Compound	Symmetry	Case	Functional	E_form [eV]
PbCdTeO6	P-31c	neutral O vacancy, O-rich	r²SCAN	2.3
Tc4Pd3Zn	P-6m2, hexagonal	neutral zinc vacancy defect, Zn-rich	r²SCAN	1.8
silver niobate	R3c, rhombohedral	neutral oxygen vacancy defect, O-rich	r²SCAN	4.4
Sc3Ag2Zn2	Immm, orthorhombic	neutral zinc vacancy defect, Zn-rich	r²SCAN	1.5
Bi2Al4O9	Pbam, orthorhombic	neutral bismuth vacancy defect, Bi-rich	r²SCAN	7.2
ScAlZr2N2	P63/mmc, hexagonal	neutral nitrogen vacancy defect, N-rich	r²SCAN	4.4
MnRu3Ga4	R-3m, rhombohedral	neutral manganese vacancy defect, Mn-rich	r²SCAN	0.9
InNbBO3N	P3, trigonal	neutral nitrogen vacancy defect, N-rich	r²SCAN	8.4
Hf3WMo(PO4)6	R3, rhombohedral	neutral tungsten vacancy defect, W-rich	r2SCAN+U	1.9
copper zinc silicon sulfide	Pmn21, orthorhombic	neutral copper vacancy defect, Cu-rich	r²SCAN	0.5
ScHBr2	P63/mmc, hexagonal	neutral scandium vacancy defect, Sc-rich	r²SCAN	7.1
Bi2MgS4	Fd-3m	neutral S vacancy, S-rich	r2SCAN+rVV10	2.2